First-principles data

CrNa3O4 (space group I-42m) was studied in PET-OMat-S (machine-learned potential), where its V/N equals 15 Å3/atom.

Within DFT (LDA), a neutral In vacancy in Sc4Ir2In (space group R-3m) (49-atom cell, from the pure elements) (remark: doubtful: it includes the strain energy of another functional's geometry) is found to have a formation energy of 1.8 eV.

Within DFT-r2SCAN, Ag2AuMg3 (space group P4/mmm) is found to have a unit cell dimension a of 3.326 angstrom, a cell parameter along the c axis of 9.673 angstrom, a mass per unit volume of 7.535 g/cm^3, a ⟨dNN⟩ of 2.841 angstrom and a shortest interatomic distance d_min of 2.824 angstrom.

BeHgZnTe3 (space group Imm2) was studied in sX-LDA, where its calculated minimum direct band gap equals 1.421 eV.

Within DFT-PBEsol, a neutral La vacancy in LaRhGa5 (space group P4/mmm) (28-atom cell, from the pure elements) is found to have a formation energy of 3.5 eV.

A Cd_Ga center in GaZnIrTi (space group F-43m) (1 in 8) was studied in DFT-r2SCAN, where its ΔE_sub equals 1.1 eV.

A neutral O_i center in Ga7InBa2 (space group P-4m2) (30-atom cell, from the pure elements) was studied in BLYP (remark: doubtful: it includes the strain energy of another functional's geometry), where its formation energy equals -2.5 eV.

Within HISS, a Sb_Ni center in L12 Ni3Ge (8.33% Sb) is found to have a mean density of states in a window of roughly ±0.4 eV centred on EF of 0.374 states/eV per atom.

Within DFT-PBEsol, a Pb_In center in Al2InAs3 (space group Cc) (1 in 8) (remark: doubtful) is found to have a ΔE_sub of 1.3 eV.

Within DFT-HSE06, a (100) slab of Zn2MnN3 (space group Cmc21) (14.1 Å film) (remark: not the ground state; doubtful: this k-mesh is coarse for a metal) is found to have an electron affinity (EA) of 4.3 eV.

A neutral Ca vacancy in Ca2PbI6 (space group P-31m) (27-atom cell, from the pure elements) was studied in DFT (LDA) (remark: doubtful: it includes the strain energy of another functional's geometry), where its formation energy equals 6.8 eV.

A neutral V_Pd center in CuPd3SrB (space group P6/mmm) (36-atom cell, from the pure elements) was studied in SevenNet-0 (machine-learned potential), where its formation energy equals 1.8 eV.

Bi substituting for Hf (site 2 of 2) in HfSnO4 (space group Pmmm) (1 in 4) was studied in WC (remark: doubtful), where its total magnetic moment per cell equals 0.118 μB and its maximum atom-resolved spin moment equals 0.015 μB.

Within DFT-PBEsol, a (10-10) slab of CoTa (space group P63/mmc) (8.6 Å film) is found to have a vacuum work function of 4.5 eV.

Within RS-DDH, a Cu_Zn center (site 3 of 5) in Zn5Be5S8Te2 (space group Cm) (1 in 10) (remark: doubtful) is found to have a total magnetic moment per cell of 0.000 μB and a maximum atom-resolved spin moment of 0.124 μB.

Within DFT-r2SCAN, Se substituting for Bi (site 1 of 2) in Rb3KNa2Bi2 (space group P3m1) (1 in 8) is found to have a calculated ε(lowest unoccupied) − ε(highest occupied) of 0.000 eV.

A Li_Si center in Fe5Si3 (space group P63/mcm) (1 in 12) was studied in DFT-r2SCAN, where its unit cell dimension a equals 6.742 angstrom, its cell parameter along the c axis equals 4.654 angstrom, its mean dopant–neighbour distance over the 11 closest atoms equals 2.481 angstrom and its relative change in volume per atom equals 0.751 %.

Within DFT-HSE06, Mg substituting for Bi in HfZrBi (space group Pnma) (1 in 8) is found to have a mean density of states in a window of roughly ±0.4 eV centred on EF of 0.678 states/eV per atom.

Within optB88-vdW, an atomically thin sheet of MoSSe (space group R3m) (4 layers) (remark: doubtful) is found to have an E_vac − E_VBM of 4.7 eV.

Within DFT-r2SCAN, the (100) surface of KGdTe4 (space group P4/nbm) (6.7 Å film) is found to have an E_vac − E_VBM of 5.2 eV.

Within LC-ωPBE, a neutral V_Sc center in YScO3 (yttrium orthoscandate) (space group R-3) (40-atom cell) is found to have a calculated ε(lowest unoccupied) − ε(highest occupied) of 7.431 eV, a total magnetic moment per cell of 3 μB and a maximum atom-resolved spin moment of 0.715 μB.

Gd6AsO8 (space group Cm) (close pair) was studied in DFT-PBEsol (remark: doubtful: the cells may differ in a second way, such as a distortion that only some of them made, so their differences needn't come from the stated change), where its defect–defect interaction energy (negative if attractive) equals -7.377 eV.

Within DFT-r2SCAN, a Te_Mo center in cubic perovskite MoBaO3 (space group Pm-3m) (25% Te) (remark: doubtful: the cell's symmetry or starting geometry may have kept it from a lower structure) is found to have a mean density of states in a window of roughly ±0.4 eV centred on EF of 0.359 states/eV per atom.

Within SevenNet-l3i5 (machine-learned potential), a neutral Ni vacancy in Y2NiGe3 (space group P6/mmm) (24-atom cell, from the pure elements) is found to have a formation energy of 0.6 eV.